{"compound": "RbMgInCl6", "space_group": "P312", "method": "r2SCAN+rVV10", "volume [Å³/atom]": 29}
{"compound": "Sr₂MgIr₂", "space_group": "Immm, orthorhombic", "method": "DFT (r2SCAN)", "volume [Å³/atom]": 24}
{"compound": "Mg₆Pt₅Zn", "space_group": "P2/m, monoclinic", "method": "DFT (r2SCAN)", "volume [Å³/atom]": 16}
{"compound": "Rb₃AcTa₂O₈", "space_group": "P3̄m1, trigonal", "method": "DFT (r2SCAN)", "volume [Å³/atom]": 21}